amorphous indium-zinc oxide (1:1 In:Zn), O atom (bonded to 2 In and 2 Zn; 3.35 Å from the defect) at an O vacancy holding one H (charge -1; as H on metal; the missing O was bonded to 1 In and 2 Zn; nearest metals Zn at 1.7 Å, Zn at 1.9 Å, In at 2.1 Å, Zn at 3.3 Å and Zn at 3.5 Å) by r²SCAN (remark: such values missed their lab check; a learned potential made the glass; it may ionize in a larger cell; metals trap two of the electrons, and in HSE06 such forms are almost never as stable as charge +1) -> electric quadrupole coupling constant C_Q of the O-17 nucleus -2.56 MHz, asymmetry η_Q of the quadrupole coupling tensor 0.71
amorphous mixed oxide of indium, gallium and zinc in the atomic proportions 3:2:1, O atom (bonded to 2 In and 1 Ga; 2.93 Å from the defect) at interstitial H (charge -1; as a hydroxyl; nearest metals In at 2.4 Å, Zn at 2.4 Å, In at 2.5 Å, Ga at 2.6 Å and In at 3.1 Å) by r²SCAN (remark: such values missed their lab check; a learned potential made the glass; metals trap two of the electrons, and in HSE06 such forms are almost never as stable as charge +1) -> electric quadrupole coupling constant C_Q of the O-17 nucleus 4.91 MHz, asymmetry η_Q of the quadrupole coupling tensor 0.54
amorphous In-Ga-Zn oxide (In:Ga:Zn = 1:3:6), O atom (bonded to 1 In, 2 Ga and 1 Zn; 3.85 Å from the defect) at interstitial H (charge -1; as a hydroxyl; nearest metals Zn at 2.4 Å, Ga at 2.4 Å, Ga at 2.6 Å, Ga at 2.8 Å and Zn at 3.1 Å) by HSE06 on r2SCAN geometries (remark: such values missed their lab check; a learned potential made the glass; metals trap two of the electrons, and in HSE06 such forms are almost never as stable as charge +1) -> electric quadrupole coupling constant C_Q of the O-17 nucleus -2.02 MHz
amorphous InGaZnO4 of low density (5.24 g/cm³), O atom (bonded to 2 In and 1 Ga; 3.76 Å from the defect) at an O vacancy with one H 4.2 Å away (charge -1; as H on metal; the missing O was bonded to 2 In and 1 Zn; the metals nearest to the vacant site are In at 1.6 Å, In at 1.8 Å, Zn at 2.2 Å, Zn at 2.6 Å and In at 3.4 Å) by r²SCAN (remark: such values missed their lab check; a learned potential made the glass; metals trap two of the electrons, and in HSE06 such forms are almost never as stable as charge +1) -> electric quadrupole coupling constant C_Q of the O-17 nucleus 6.53 MHz, asymmetry η_Q of the quadrupole coupling tensor 0.36
amorphous gallium-zinc oxide (5:1 Ga:Zn), O atom (bonded to 3 Ga; 3.65 Å from the defect) at an O vacancy (charge +2; the missing O was bonded to 3 Ga; nearest metals Ga at 2.2 Å, Ga at 2.3 Å, Ga at 2.4 Å, Ga at 2.9 Å and Ga at 3.3 Å) by LAK on r2SCAN geometries (remark: such values missed their lab check; a learned potential made the glass) -> electric quadrupole coupling constant C_Q of the O-17 nucleus 5.69 MHz
glassy Ga2O3, O atom (bonded to 3 Ga; 2.31 Å from the defect) at an O vacancy holding one H (charge +1; as H on metal; the missing O was bonded to 3 Ga; nearest metals Ga at 1.9 Å, Ga at 2.2 Å, Ga at 2.6 Å, Ga at 2.7 Å and Ga at 2.9 Å) by HSE06 on r2SCAN geometries (remark: such values missed their lab check; a learned potential made the glass) -> electric quadrupole coupling constant C_Q of the O-17 nucleus 5.35 MHz
amorphous indium-zinc oxide (1:2 In:Zn), O atom (neighbours Zn at 1.92 Å (which has 3 O), Zn at 1.93 Å (4 O), Zn at 1.97 Å (4 O), Zn at 2.13 Å (5 O); 3.31 Å from the defect) at an O vacancy (charge +2; the missing O was bonded to 1 In and 3 Zn; nearest metals Zn at 2.3 Å, In at 2.4 Å, Zn at 2.8 Å, Zn at 2.9 Å and Zn at 3.0 Å) by r²SCAN (remark: such values missed their lab check; a learned potential made the glass) -> electric quadrupole coupling constant C_Q of the O-17 nucleus 2.64 MHz, asymmetry η_Q of the quadrupole coupling tensor 0.59
amorphous In-Zn oxide (In:Zn = 2:1), O atom (bonded to 3 In and 1 Zn; 3.71 Å from the defect) at an O vacancy (charge 0; the missing O was bonded to 3 In and 1 Zn; nearest metals In at 1.7 Å, In at 2.2 Å, Zn at 2.3 Å, In at 2.7 Å and Zn at 3.4 Å) by r²SCAN (remark: such values missed their lab check; a learned potential made the glass; it may ionize in a larger cell) -> electric quadrupole coupling constant C_Q of the O-17 nucleus -2.24 MHz, asymmetry η_Q of the quadrupole coupling tensor 0.71
amorphous indium-gallium oxide (2:1 In:Ga), O atom (bonded to 3 Ga at 1.83 to 2.22 Å), quenched sample no. 6, free of defects by HSE06 on r2SCAN geometries (remark: such values missed their lab check; a learned potential made the glass) -> electric quadrupole coupling constant C_Q of the O-17 nucleus 5.41 MHz
amorphous mixed oxide of indium, gallium and zinc in the atomic proportions 1:2:1, O atom (bonded to 2 Ga and 2 Zn; 3.63 Å from the defect) at an O vacancy holding two H (charge 0; as two H on metals; the missing O was bonded to 2 In, 1 Ga and 1 Zn; nearest metals Zn at 2.1 Å, In at 2.2 Å, Ga at 2.3 Å, In at 2.4 Å and In at 3.3 Å) by LAK on r2SCAN geometries (remark: such values missed their lab check; a learned potential made the glass) -> electric quadrupole coupling constant C_Q of the O-17 nucleus 1.62 MHz
amorphous gallium-zinc oxide (2:1 Ga:Zn), O atom (bonded to 2 Ga and 1 Zn; 2.65 Å from the defect) at interstitial H (charge +1; as a hydroxyl; nearest metals Ga at 2.3 Å, Ga at 2.6 Å, Ga at 2.7 Å, Ga at 3.1 Å and Ga at 3.3 Å) by r²SCAN (remark: such values missed their lab check; a learned potential made the glass; includes a lasting rearrangement of the glass) -> electric quadrupole coupling constant C_Q of the O-17 nucleus 5.35 MHz, asymmetry η_Q of the quadrupole coupling tensor 0.62
amorphous mixed oxide of indium, gallium and zinc in the atomic proportions 1:1:4, O atom (bonded to 1 Ga and 3 Zn; 3.43 Å from the defect) at an O vacancy with one H 4.2 Å away (charge -1; as H on metal; the missing O was bonded to 4 Zn; the metals nearest to the vacant site are Zn at 1.5 Å, Zn at 1.7 Å, In at 2.1 Å, Zn at 2.7 Å and Zn at 3.3 Å) by LAK on r2SCAN geometries (remark: such values missed their lab check; a learned potential made the glass; it may ionize in a larger cell; metals trap two of the electrons, and in HSE06 such forms are almost never as stable as charge +1) -> electric quadrupole coupling constant C_Q of the O-17 nucleus -2.06 MHz
amorphous indium-gallium oxide (1:2 In:Ga), O atom (bonded to 3 In and 1 Ga; 3.10 Å from the defect) at an O vacancy (charge 0; the missing O was bonded to 2 In and 2 Ga; nearest metals In at 1.8 Å, Ga at 2.1 Å, Ga at 2.1 Å, In at 2.6 Å and Ga at 3.3 Å) by HSE06 on r2SCAN geometries (remark: such values missed their lab check; a learned potential made the glass) -> electric quadrupole coupling constant C_Q of the O-17 nucleus -3.18 MHz
amorphous mixed oxide of indium, gallium and zinc in the atomic proportions 1:4:1, O atom (bonded to 3 In and 1 Ga; 2.65 Å from the defect) at an O vacancy holding one H (charge -1; as H on metal; the missing O was bonded to 2 Ga; nearest metals Ga at 1.9 Å, Ga at 2.3 Å, Zn at 2.6 Å, Ga at 2.9 Å and Zn at 3.0 Å) by LAK on r2SCAN geometries (remark: such values missed their lab check; a learned potential made the glass; metals trap two of the electrons, and in HSE06 such forms are almost never as stable as charge +1) -> electric quadrupole coupling constant C_Q of the O-17 nucleus 2.06 MHz
amorphous Ga-Zn oxide (Ga:Zn = 1:5), O atom (bonded to 1 Ga and 3 Zn; 3.23 Å from the defect) at an O vacancy holding two H (charge 0; as two H on metals; the missing O was bonded to 1 Ga and 3 Zn; nearest metals Ga at 1.6 Å, Zn at 2.1 Å, Zn at 2.2 Å, Zn at 3.0 Å and Zn at 3.5 Å) by HSE06 on r2SCAN geometries (remark: such values missed their lab check; a learned potential made the glass; includes a lasting rearrangement of the glass) -> electric quadrupole coupling constant C_Q of the O-17 nucleus 1.63 MHz
amorphous mixed oxide of indium, gallium and zinc in the atomic proportions 4:1:1, O atom (bonded to 2 In, 1 Ga and 1 Zn; 3.57 Å from the defect) at an O vacancy (charge +2; the missing O was bonded to 2 In, 1 Ga and 1 Zn; nearest metals Zn at 2.2 Å, Ga at 2.3 Å, In at 2.5 Å, In at 2.5 Å and Ga at 3.2 Å) by LAK on r2SCAN geometries (remark: such values missed their lab check; a learned potential made the glass; includes a lasting rearrangement of the glass) -> electric quadrupole coupling constant C_Q of the O-17 nucleus 2.77 MHz
amorphous mixed oxide of indium, gallium and zinc in the atomic proportions 1:1:2, O atom (bonded to 1 Ga and 3 Zn at 1.90 to 2.07 Å), quenched sample no. 8, free of defects by r²SCAN (remark: such values missed their lab check; a learned potential made the glass; the sign means little, as η is near 1) -> electric quadrupole coupling constant C_Q of the O-17 nucleus -3.43 MHz, asymmetry η_Q of the quadrupole coupling tensor 0.99
amorphous indium-zinc oxide (1:5 In:Zn), O atom (bonded to 4 Zn; 2.82 Å from the defect) at an O vacancy holding two H (charge 0; as two H on metals; the missing O was bonded to 2 In and 2 Zn; nearest metals Zn at 2.1 Å, Zn at 2.1 Å, In at 2.2 Å, In at 2.8 Å and Zn at 3.2 Å) by r²SCAN (remark: such values missed their lab check; a learned potential made the glass) -> electric quadrupole coupling constant C_Q of the O-17 nucleus -2.24 MHz, asymmetry η_Q of the quadrupole coupling tensor 0.39
amorphous mixed oxide of indium, gallium and zinc in the atomic proportions 10:1:1, O atom (bonded to 3 In; 3.03 Å from the defect) at an O vacancy holding one H (charge +1; as H on metal; the missing O was bonded to 4 In; nearest metals In at 2.0 Å, In at 2.5 Å, In at 2.6 Å, In at 3.4 Å and In at 4.2 Å) by r²SCAN (remark: such values missed their lab check; a learned potential made the glass) -> electric quadrupole coupling constant C_Q of the O-17 nucleus 3.44 MHz, asymmetry η_Q of the quadrupole coupling tensor 0.78
amorphous indium-zinc oxide (5:1 In:Zn), O atom (bonded to 3 In and 1 Zn; 3.05 Å from the defect) at interstitial H (charge -1; as H on metal; nearest metals In at 1.7 Å, In at 1.8 Å, In at 2.7 Å, Zn at 3.4 Å and Zn at 3.6 Å) by HSE06 on r2SCAN geometries (remark: such values missed their lab check; a learned potential made the glass; usually not the lowest form at this charge) -> electric quadrupole coupling constant C_Q of the O-17 nucleus 1.93 MHz
amorphous gallium-zinc oxide (1:2 Ga:Zn), O atom (bonded to 4 Zn; 2.77 Å from the defect) at an O vacancy holding one H (charge -1; as H on metal; the missing O was bonded to 1 Ga and 3 Zn; nearest metals Ga at 1.7 Å, Zn at 1.9 Å, Zn at 2.1 Å, Zn at 2.3 Å and Ga at 3.5 Å) by r²SCAN (remark: such values missed their lab check; a learned potential made the glass; metals trap two of the electrons, and in HSE06 such forms are almost never as stable as charge +1; the sign means little, as η is near 1) -> electric quadrupole coupling constant C_Q of the O-17 nucleus 2.84 MHz, asymmetry η_Q of the quadrupole coupling tensor 0.93
amorphous mixed oxide of indium, gallium and zinc in the atomic proportions 3:1:1, O atom (bonded to 4 In; 3.23 Å from the defect) at interstitial H (charge -1; as H on metal; nearest metals In at 1.7 Å, Ga at 2.4 Å, Ga at 2.9 Å, In at 2.9 Å and In at 3.2 Å) by LAK on r2SCAN geometries (remark: such values missed their lab check; a learned potential made the glass; usually not the lowest form at this charge; the sign means little, as η is near 1) -> electric quadrupole coupling constant C_Q of the O-17 nucleus 1.61 MHz
amorphous mixed oxide of indium, gallium and zinc in the atomic proportions 3:1:2, O atom (bonded to 2 In, 1 Ga and 1 Zn; 3.49 Å from the defect) at interstitial H (charge -1; as a hydroxyl; nearest metals Ga at 2.6 Å, In at 2.7 Å, In at 2.7 Å, Zn at 2.8 Å and Zn at 2.8 Å) by LAK on r2SCAN geometries (remark: such values missed their lab check; a learned potential made the glass; metals trap two of the electrons, and in HSE06 such forms are almost never as stable as charge +1; includes a lasting rearrangement of the glass) -> electric quadrupole coupling constant C_Q of the O-17 nucleus 2.73 MHz
amorphous mixed oxide of indium, gallium and zinc in the atomic proportions 2:3:1, O atom (bonded to 2 In and 2 Ga; 2.71 Å from the defect) at an O vacancy holding two H (charge 0; as two H on metals; the missing O was bonded to 2 In and 2 Ga; nearest metals Ga at 2.2 Å, In at 2.3 Å, In at 2.4 Å, Ga at 2.5 Å and In at 3.4 Å) by r²SCAN (remark: such values missed their lab check; a learned potential made the glass; the sign means little, as η is near 1) -> electric quadrupole coupling constant C_Q of the O-17 nucleus -2.80 MHz, asymmetry η_Q of the quadrupole coupling tensor 0.91